[r²SCAN+rVV10//rev-vdW-DF2] elementary step *RhCl(PF3)2 + *Zn(C2H5) → *Rh(PF3)2 + *Zn(C2H5)Cl on the Rh(111) surface (remark: the same calculation in rev-vdW-DF2 missed its lab check; only an estimate, as no saddle converged; the slab's lower magnetic state isn't used; a reactant or product has no intact minimum): energy barrier measured from the isolated adsorbed reactants = 0.58 eV
[r²SCAN+rVV10//rev-vdW-DF2] elementary step Si2H6* + F* → SiH3SiH2* + HF* on Mo(111) (remark: the same calculation in rev-vdW-DF2 missed its lab check; the path may rise further; only an estimate, as no saddle converged; further bonds break past the saddle; the top lies below the separated reactants or products): energy barrier measured from the isolated adsorbed reactants = -0.04 eV
[rev-vdW-DF2] elementary step CH3CH2OH* + F* → CH3CH2O* + HF* on Ir(111) (remark: this method missed its lab check; a lower minimum lies just before the saddle; the top lies below the separated reactants or products): energy barrier measured from the isolated adsorbed reactants = 0.14 eV
[r²SCAN+rVV10//rev-vdW-DF2] elementary step CH3C(CH)CHC(CH3)CH2O* + O* → CH3C(C)CHC(CH3)CH2O* + OH* on Ru(0001) (remark: the same calculation in rev-vdW-DF2 missed its lab check): energy barrier measured from the isolated adsorbed reactants = 1.56 eV
[optB88-vdW//rev-vdW-DF2] reaction Al(C2H5)3* + RuF5* → Al(C2H5)3F* + RuF4* on the Al-terminated RuAl(100) surface (remark: the same calculation in rev-vdW-DF2 missed its lab check; a lower minimum lies just before the saddle; only an estimate, as no saddle converged; further bonds break past the saddle): energy barrier measured from the isolated adsorbed reactants = 0.17 eV
[optB88-vdW//rev-vdW-DF2] reaction W(N(CH3)2)2* + H* → W(N(CH3)2)* + HN(CH3)2* on Si-terminated tetragonal WSi2(112) (remark: the same calculation in rev-vdW-DF2 missed its lab check; only an estimate, as no saddle converged): energy barrier measured from the isolated adsorbed reactants = 1.49 eV
[RPBE//rev-vdW-DF2] reaction AlH(CH3)2F* + TiF3* → Al(CH3)2F* + TiHF3* on the Al-terminated Al3Ti(110) surface: energy barrier measured from the isolated adsorbed reactants = 0.36 eV
[optB88-vdW//rev-vdW-DF2] elementary step CHCHCHCHCHO* + O* → CHCHCHCCHO* + OH* on Cu(111) (remark: the same calculation in rev-vdW-DF2 missed its lab check): energy barrier measured from the isolated adsorbed reactants = 0.91 eV
[optB88-vdW//rev-vdW-DF2] reaction Ti(N(CH3)2)2(C2H5)Cl* + H* → Ti(N(CH3)2)2Cl* + C2H6* on Al-terminated γ-TiAl(110) (remark: the same calculation in rev-vdW-DF2 missed its lab check): energy barrier measured from the isolated adsorbed reactants = 1.13 eV
[r²SCAN+rVV10//rev-vdW-DF2] elementary step Ti(CH3)Cl3* + H* → TiCl3* + CH4* on C49-phase TiSi2(021) with Si termination (axis order a < c < b) (remark: the same calculation in rev-vdW-DF2 missed its lab check; a lower minimum lies just before the saddle; DFT didn't follow the whole path): energy barrier measured from the isolated adsorbed reactants = 0.30 eV